{"formula": "gaseous ScCl2", "xc": "PBE0-D3(BJ)", "Sc-Cl internuclear separation (center-ligand) [Å]": 2.284, "intrinsic atomic orbital charge on the central Sc [e]": 0.98, "atoms-in-molecules (AIM) charge of the central Sc atom [e]": 1.46}
{"formula": "gaseous ScCl3(CO)", "case": "name: carbonyltrichloroscandium", "xc": "ωB97X-D3(BJ)", "centre-to-ligand Sc–Cl distance [Å]": 2.280, "Sc–C distance [Å]": 2.440, "narrowest C–Sc–Cl angle [°]": 93, "∠(C–Sc–Cl)_max [°]": 94, "minimum Cl-Sc-Cl angle [°]": 119, "maximum Cl-Sc-Cl angle [°]": 120}
{"formula": "gaseous ScCl3(PH3)", "xc": "PBE0-D3(BJ)", "Sc-Cl internuclear separation (center-ligand) [Å]": 2.291, "Sc-P internuclear separation (center-ligand) [Å]": 2.719, "intrinsic atomic orbital charge on the central Sc [e]": 1.17, "atoms-in-molecules (AIM) charge of the central Sc atom [e]": 1.96}